First-principles data

Within r²SCAN, Ga on Ti's site next to Mg on Ti's site in rutile TiO2 (P42/mnm) (charge -3) (remark: such values missed their lab check, which had only other elements) is found to have an initial-state Ti 2p binding-energy shift from the perfect crystal (mean over 2 atoms 3.1 Å from the defect's centre) of -0.39 eV, an initial-state Ti 2p binding-energy shift from the perfect crystal (one atom 4.4 Å from the defect's centre, the lower in value of 2 sorts there) of -0.24 eV and an initial-state Ti 2p binding-energy shift from the perfect crystal (one atom 4.4 Å from the defect's centre, the higher in value of 2 sorts there) of -0.04 eV.